Simulation summary

Task: estimate the r2SCAN result for MoSe8Ti2W (space group Cm, no. 8) (remark: doubtful: it includes the strain energy of another functional's geometry).
Answer: E_f -0.85 eV atom⁻¹

Task: estimate the PET-MAD-S 1.6+D3(BJ) (machine-learned potential) result for F3In2Sb3Sc2 (space group C2, no. 5).
Answer: E_f -1.70 eV atom⁻¹

Task: estimate the PBEsol result for SbSeTeTl (space group R3m, no. 160).
Answer: E_f -0.27 eV atom⁻¹

Task: estimate the OFR2 result for CaTi2In4 (space group I4/mmm).
Answer: E_f -0.31 eV atom⁻¹

Task: estimate the PBEsol result for Cu2SSe3SnZn (space group P1, no. 1).
Answer: E_f -0.40 eV atom⁻¹

Q: What does PBEsol give for As3SbTe6 (space group P2_1/m, no. 11)?
A: The E_f is 0.00 eV atom⁻¹.

Q: What does SevenNet-0+D3(BJ) (machine-learned potential) give for C4H6N2S2Sn (space group Pmmn, no. 59)?
A: The E_f is -0.09 eV atom⁻¹.

Task: estimate the r2SCAN result for Ga4MnRh2 (space group P4/mmm, no. 123).
Answer: E_f -0.52 eV atom⁻¹

Task: estimate the r2SCAN result for CsKCa2Bi2 (space group P4mm).
Answer: E_f -0.89 eV atom⁻¹

Task: estimate the optB88-vdW result for B2NSb (space group P3m1, no. 156) (remark: doubtful: it includes the strain energy of another functional's geometry).
Answer: E_f 0.75 eV atom⁻¹

Task: estimate the MACE-MPA-0 (machine-learned potential) result for Ir5Ni3 (space group I-4m2, no. 119).
Answer: E_f 0.04 eV atom⁻¹

Q: What does MACE-MPA-0 (machine-learned potential) give for CoNiAl6 (space group P-6m2)?
A: The E_f is -0.36 eV atom⁻¹.

Task: estimate the HSE06 result for Au2C2N2SeS (space group Pm) (remark: doubtful: it includes the strain energy of another functional's geometry).
Answer: E_f 0.43 eV atom⁻¹

Q: What does PET-MAD-S 1.6 (machine-learned potential) give for Au2GeSe3 (space group P31m, no. 157)?
A: The E_f is 0.03 eV atom⁻¹.

Q: What does PBEsol give for GeSi3Sn4 (space group Cm, no. 8)?
A: The E_f is 0.12 eV atom⁻¹.

Q: What does LDA give for AgInIrMg (space group P-42m, no. 111) (remark: doubtful: it includes the strain energy of another functional's geometry)?
A: The E_f is -0.22 eV atom⁻¹.